At the DFT-PBEsol level, V4AuC3 (space group P63/mmc, No. 194) shows a C33 of 431.5 GPa, a C44 of 95.03 GPa and a Hill-averaged Poisson ratio of 0.287. At the PET-OMat-S (machine-learned potential) level, the (010) ordered In0.8Al0.2P0.8Sb0.2 surface (space group Imm2, No. 44) (d_slab = 8.4 Å) shows a γ_surf of 0.5 J/m².